{"compound": "reaction cyclo[C(CH3)(O)CHCHCHCH]* → (MeCp)* + O* on Ru(0001)", "method": "optB88-vdW//rev-vdW-DF2", "remark": "the same calculation in rev-vdW-DF2 missed its lab check", "activation barrier from the adsorbed reactant [eV]": 0.14}
{"compound": "I-transfer step from adsorbed Al(CH3)2I to the Mo(111) surface, Al(CH3)2I* → Al(CH3)2* + I*", "method": "RPBE//rev-vdW-DF2", "activation barrier from the adsorbed reactant [eV]": 0.06, "energy of the transition state relative to the gas-phase reactant [eV]": -2.24}